DFT results

At the r²SCAN+rVV10 level, PuBr2Cl6 in #15 shows a Vzz at the Br nucleus of 129 ×10²¹ V/m², a Br quadrupolar asymmetry parameter ηQ of 0.02, a magnitude of CQ(Br) of 962 MHz and a highest-frequency Br NQR line of 481 MHz.
According to DFT-r2SCAN, Ag2Au8In in #12 has a shortest Au–Au distance of 2.79 Å, a shortest Au–In distance of 2.83 Å and a shortest Ag–Au distance of 2.85 Å.
According to DFT-HSE06, Li3Ti2V2O8 in C2/m has a theoretical direct band gap of 1.26 eV.
At the DFT-r2SCAN level, La2MgS4 in I-42d shows a per-atom electron population of the occupied La(5d) states of 1.8, a per-atom electron population of the occupied La(4f) states of 0.2, a lanthanum 4f band centre (filled states only, valence band top at zero) of -1.36 eV, a per-atom electron population of the occupied S(3p) states of 4.9 and a sulfur 3p band centre (filled states only, valence band top at zero) of -1.85 eV.
At the r²SCAN+rVV10 level, BaSrBi in #216 shows a volume-normalized absorption cross section of a small nanosphere in water (400–700 nm) of 7.3 μm²/μm³ and a volume-normalized absorption cross section of a small nanosphere in water (700–1350 nm) of 7.3 μm²/μm³.
At the r²SCAN+rVV10 level, BaYAgS3 in #12 shows a Vzz at the Y nucleus of -2.04 ×10²¹ V/m² and an Y quadrupolar asymmetry parameter ηQ of 0.45.
According to r²SCAN+rVV10, S2O5F2 in P-421c has an effective mass of holes in the a–b plane of 21 m0.
According to DFT-r2SCAN, Ag2CO3 in C2/c has a density of states effective mass for electrons of 0.58 m0, a CB effective density of states at room temperature of 1.1e+19 cm^-3, an energy separation between the two lowest conduction bands of 2.81 eV, a hole effective mass mp* of 1.7 m0, a mh* (DOS) of 4.0 m0 and an effective density of states in the valence band at room temperature of 2e+20 cm^-3.
According to r²SCAN+rVV10, Rb2CuCl7 in I4/mmm has a ∂Eg/∂p of -28.6 meV/GPa, a theoretical derivative of the band gap with respect to ln V of 0.55 eV, a theoretical slope of the minimum direct gap vs. ln(V/V0) of 0.59 eV and a bulk modulus −V(∂P/∂V) of 19.3 GPa.
According to DFT-r2SCAN, NbZnGa2 in #119 has an imaginary part of the interband dielectric function at 3 eV of 18 and an imaginary part of the interband dielectric function at 5 eV of 19.
At the r²SCAN+rVV10 level, Rb(O2)4 in #12 shows a net magnetization of 0.26 T and a spin polarization at the Fermi level of -95 %.
According to DFT-r2SCAN, CaCoRuC2 in #119 has a N(EF) of 0.36 per eV per atom.